According to DD-PBE0 on HSE06 geometries, the Mg-S pair (Mg_{Si}–S_{O}) in quartz (silicon dioxide) (space group P3₂21) (charge -1, spin 1/2, about C1 symmetry, nucleus: O with 2 Si at 1.61 Å, 3.04 Å from the atom with the most spin) has an isotropic hyperfine parameter a for ¹⁷O of -4.90 MHz, a ¹⁷O anisotropic hfi parameter (A∥ − a)/2 of -3.68 MHz, a nuclear quadrupole coupling constant of ¹⁷O of -5.45 MHz and a Voronoi spin population of the atom of 0.021 electrons.

At the r2SCAN level, an O atom (bonded to 2 In and 1 Ga at 1.89 to 2.20 Å) in non-crystalline In–Ga–Zn oxide with [In]:[Ga]:[Zn] = 3:1:1 (defect-free, quenched sample 6) (remark: such values missed their lab check; a learned potential made the glass) shows a ¹⁷O quadrupolar coupling constant C_Q of 6.39 MHz and a η (EFG) of 0.39.